Simulation summary

HSE06 run on MgBe2Zn2S5 (space group R3m), -3% biaxial strain in the (10-10) plane, other dimensions held finished: theoretical E_g^dir = 4.272 eV, elastic strain energy = 22.67 meV per atom, mean in-plane stress σ_∥ (positive = tensile) = -6.466 GPa
r2SCAN run on K2MoF6 (space group P-3m1) (remark: doubtful: the cells may be in different spin or electronic states, so their differences needn't come from the stated change) finished: E_form = -2.95 eV atom⁻¹
PET-MAD-S 1.6 (machine-learned potential) run on Sr3Cd4Si2 (space group C2/m) finished: Voigt–Reuss–Hill shear modulus = 25.05 GPa, isotropic Young's modulus in the Voigt–Reuss–Hill (VRH) scheme = 62.18 GPa, Poisson's ratio (Voigt–Reuss–Hill average) = 0.241, v_L (polycrystal) = 3.774 km s⁻¹, transverse sound velocity v_t of the polycrystalline aggregate = 2.204 km s⁻¹, Debye temperature Θ_D from the average sound velocity = 241.1 K
LDA run on ScGeSbSe4 (space group R3m), +1.6% biaxial strain in the (0001) plane, other dimensions held finished: theoretical band-gap energy = 0.00 eV
r2SCAN run on ScHfCoNi (space group F-43m), +3.38% shear strain between [001] and [110] finished: N(E) within ~0.2 eV of E_F = 0.792 states/eV per atom, ⟨v_F⟩ = 4.173 10⁵ m/s, elastic strain energy = 2.936 meV per atom, stress in shear = 1.873 GPa
SevenNet-l3i5+D3(BJ) (machine-learned potential) run on MgHgZnS3 (space group Imm2) (remark: without LO-TO splitting) finished: highest-frequency Γ mode without LO–TO splitting = 362 cm⁻¹
HSE06 run on Ag2InGaTe4 (space group I-42m) finished: E_form = -0.39 eV atom⁻¹
PBEsol+DMFT run on RuPtPdNi5 (space group P4/mmm) finished: theoretical band-gap energy = 0.00 eV